Simulation summary

According to GGA-PBEsol, a 2D sheet of MoS2 has a CBM effective mass of 0.45 m0.

At the rev-vdW-DF2 level, Al2B2N3P (Pmm2) shows a CBM effective mass of 0.47 m0.

At the GGA-PBE level, diamond cubic Si (#227) shows a CBM effective mass of 0.27 m0. Experimentally, it has an electron mass of 0.26 m_e (298 K).

According to GGA-PBEsol, Tl4Cl7 (#166) (under 4 GPa) has a CBM effective mass of 0.31 m0.

At the PBEsol+D3(BJ) level, Cd4HgS5 (#156) shows a CBM effective mass of 0.10 m0.

According to r2SCAN+rVV10, Na2Cu2SeTe (#99) has a CBM effective mass of 0.13 m0.

At the mBJ level, Sr2HfSnO6 (#87) shows a CBM effective mass of 0.53 m0.

According to GLLB-SC, AgBr (#63) has a CBM effective mass of 0.19 m0. When AgBr (Fm-3m) is measured, the electron mass is 0.3 m_e (polaron mass, low magnetic field, approximate, cyclotron resonance).

At the r2SCAN+rVV10 level, a 2D sheet of Hf2ZrS2Se4 (in-plane uniaxial ε = +1.5%, ⊥ shortest lattice translation) (remark: doubtful) shows a CBM effective mass of 0.44 m0.

According to r2SCAN meta-GGA, Zr3Si3N8 (#6) (remark: doubtful) has a CBM effective mass of 1.07 m0.

According to mBJ, CdZn2S3 (#156) (-1.6% (0001) biaxial strain) has a CBM effective mass of 0.28 m0.

According to GLLB-SC, Mg3Cd5Te8 (Amm2) (Amm2 order with 54% unlike pairs) has a CBM effective mass of 0.14 m0.

At the r2SCAN+D3(BJ) level, orthorhombic SiSe2 (Ibam) (+1% biaxial strain in the (100) plane) shows a CBM effective mass of 0.69 m0.

At the WC level, ScInAl2O6 (#146) shows a CBM effective mass of 0.40 m0.

At the GGA-PBEsol level, GaAl6PAs6 (#8) (remark: doubtful) shows a CBM effective mass of 0.32 m0.

According to LAK, a 2D sheet of AgInI2 (uniaxial Δa/a0 = -0.8%, with a the shortest lattice vector) (remark: doubtful: the k-points may have missed a band edge, or a crossing of bands) has a CBM effective mass of 0.56 m0.

At the GGA-PBEsol level, BaSrZr2O6 (#38) (+1.5% [010] uniaxial strain, lateral dimensions fixed) shows a CBM effective mass of 0.52 m0.

At the r2SCAN meta-GGA level, ScNbO4 (#115) (remark: doubtful) shows a CBM effective mass of 0.68 m0.

According to GGA-PBEsol, Ba2ScTaO6 (P4/mmm) (P4/mmm order with 67% unlike pairs) has a CBM effective mass of 0.58 m0.

At the r2SCAN meta-GGA level, CdHgZn2S4 (#8) (-3.6% (010) biaxial strain) shows a CBM effective mass of 0.16 m0.

According to GGA-PBEsol, LaYHf2O7 (#74) (-0.5% (100) biaxial strain) has a CBM effective mass of 0.67 m0.

According to GFN1-xTB (tight binding), a 2D sheet of WMoSe4 has a CBM effective mass of 0.58 m0.

According to DFT-LDA, Zn7S6Se (Imm2) has a CBM effective mass of 0.15 m0.

According to r2SCAN meta-GGA, Hf3Ti3N4O6 (Cm) (+1.2% biaxial strain in the (001) plane) has a CBM effective mass of 1.25 m0.